Simulation summary

Within r²SCAN, an ordered alloy with carbon at a site fraction x = 1/16 on the silicon sublattice of Si (space group Fd-3m) (charge-neutral Si15C cell with F-43m symmetry) is found to have a mean a-axis lattice parameter in terms of the host cell of 5.312 angstrom and a volume change per C atom relative to the pure host of -22.2 Å3.

An ordered alloy with beryllium at a site fraction x = 1/8 on the aluminum sublattice of AlN (space group P6_3mc) (B4 parent lattice, cell formula Al7BeN8, cell symmetry P3m1, total charge 0) was studied in RPBE, where its mean a-axis lattice parameter in terms of the host cell equals 3.126 angstrom and its average lattice constant ⟨c⟩ in terms of the host cell equals 4.974 angstrom.